First-principles data

H/Si(100)-(2×1) (1 H per dimer atom, then H → Br at 1.7 nm⁻²), recoil ejection of Br from the surface, bromine at the very top of the slab, attached through 1 Br–Si bond, recoiling perpendicularly outward, 0 K, 1.18 nm² cell
functional: DFT-r2SCAN
initial length of the Br–Si bond to the surface: 2.25 Å
Bader charge on the kicked Br atom before the kick: -0.67 e